Q: What does LDA give for ScAsTe(100) surface [P4/nmm, #129] (slab thickness = 3.9 Å)?
A: The electron affinity χ is 5.12 eV.

Task: estimate the PBEsol result for a 2D form of SnHf$_{2}$Se$_{6}$.
Answer: electron affinity χ 5.62 eV

Task: estimate the PBEsol result for a 2D form of RhSbS$_{3}$.
Answer: electron affinity χ 4.76 eV

Q: What does LDA+U give for GaVO$_{3}$(010) surface [Cmcm, #63] (slab thickness = 12.1 Å) (remark: not the ground state)?
A: The electron affinity χ is 3.54 eV.

Q: What does PBEsol give for the (110) surface of CdHgS2 [I-42d] (8.3 Å film)?
A: The electron affinity χ is 4.62 eV.

Q: What does optB88-vdW give for a 2D form of HfAg$_{2}$Cl$_{6}$ [P$\bar{3}$1m, #162] (3 layers thick) (remark: doubtful: the cell may not be fully relaxed)?
A: The electron affinity χ is 4.57 eV.

Task: estimate the rMS-RPBEl result for a 2D form of Sb$_{2}$S$_{2}$Te [R$\bar{3}$m, #166] (3 layers thick).
Answer: electron affinity χ 4.65 eV

Q: What does SOGGA give for the (100) surface of Ag3PTe4 [Pmn21] (17.3 Å film)?
A: The electron affinity χ is 3.92 eV.

Task: estimate the r2SCAN result for the (100) facet of aluminum antimonide (AlSb) [P4$_{2}$/mnm, #136] (slab thickness = 7.5 Å).
Answer: electron affinity χ 4.57 eV
Experiment gives AlSb (zincblende, F-43m) an electron affinity of 3.65 eV.

Q: What does r2SCAN give for the (001) facet of silver sulfide (Ag$_{2}$S) [P2$_{1}$2$_{1}$2$_{1}$, #19] (slab thickness = 7.1 Å)?
A: The electron affinity χ is 4.55 eV.
In experiments on Ag2S (P21/c), the electron affinity is 3.66 eV.

Task: estimate the PBEsol result for InB$_{2}$P$_{2}$As(11$\bar{2}$0) surface [P3m1, #156] (slab thickness = 5.2 Å).
Answer: electron affinity χ 4.35 eV

Q: What does SOGGA give for β-CrRbCl$_{3}$(100) surface (slab thickness = 12.0 Å) (remark: not the ground state)?
A: The electron affinity χ is 3.10 eV.

Task: estimate the HSEsol+SOC result for ordered PbS$_{0.2}$Te$_{0.8}$(010) surface [C2/m, #12] (slab thickness = 6.7 Å).
Answer: electron affinity χ 4.49 eV

Task: estimate the r2SCAN result for a 2D form of ordered SnTe$_{0.25}$S$_{1.75}$ [P3m1, #156] (2 layers thick) (remark: doubtful).
Answer: electron affinity χ 5.64 eV

Task: estimate the PBEsol result for the (11-20) surface of GaAlAsSb [R3m] (8.4 Å film).
Answer: electron affinity χ 4.16 eV

Task: estimate the TM result for MoAgLiO$_{4}$(100) surface [I$\bar{4}$, #82] (slab thickness = 12.6 Å).
Answer: electron affinity χ 4.21 eV

Task: estimate the rVV10 result for a 2D form of 14H-lead iodide (layer number N = 1).
Answer: electron affinity χ 4.01 eV

Q: What does HSE06 give for InCaClBr$_{2}$(100) surface [Cmcm, #63] (slab thickness = 8.5 Å)?
A: The electron affinity χ is 2.56 eV.

Q: What does r2SCAN give for a 2D form of AsP?
A: The electron affinity χ is 3.96 eV.

Task: estimate the TM result for the (010) surface of FeBi2HfO6 [P21/c] (12.0 Å film).
Answer: electron affinity χ 3.64 eV

Q: What does PBEsol give for the (010) facet of scandium(III) selenide (Sc$_{2}$Se$_{3}$) [Fddd, #70] (slab thickness = 10.7 Å)?
A: The electron affinity χ is 4.62 eV.

Task: estimate the r2SCAN result for Ca$_{2}$H$_{3}$Br(10$\bar{1}$0) surface [P$\bar{3}$m1, #164] (slab thickness = 10.0 Å).
Answer: electron affinity χ 1.04 eV

Task: estimate the MGGAC result for the (110) surface of Fr5Br2I3 [C2/m] (10.1 Å film).
Answer: electron affinity χ 0.84 eV

Q: What does LDA give for a 2D form of CdCl2-type cadmium bromide [R$\bar{3}$m, #166] (3 layers thick)?
A: The electron affinity χ is 4.67 eV.